{"formula": "ZrTiAg", "sg": "#123", "case": "constrained to the ZrTiCu lattice", "xc": "r2SCAN+SOC", "mean density of states in a window of roughly ±0.2 eV centred on EF [states/eV per atom]": 0.494}